First-principles data

NbMo<sub>3</sub>Se<sub>8</sub> [P-6m2, hexagonal] / GFN1-xTB (tight binding) (remark: doubtful: it relaxed to a cell whose proportions differ from the given one's by over 8%) / average DOS within approximately ±0.4 eV of the Fermi level: 0.298 states/eV per atom
RuCo<sub>4</sub>In<sub>3</sub> [P4/mmm, tetragonal] / DFT-PBEsol / volume per atom: 14 A^3/atom
Ca<sub>2</sub>Cu<sub>3</sub>O<sub>5</sub>(100) [Cmmm, orthorhombic], 7.7 Å film / DFT (r2SCAN) / calculated band gap: 0.0 eV
Sc<sub>6</sub>GeAs<sub>2</sub>Te<sub>3</sub> [P-1, triclinic], neutral As-on-Te antisite defect (site 2 of 2), 36-atom cell, from the pure elements / MACE-MPA-0 (machine-learned potential) / defect formation energy: 0.0 eV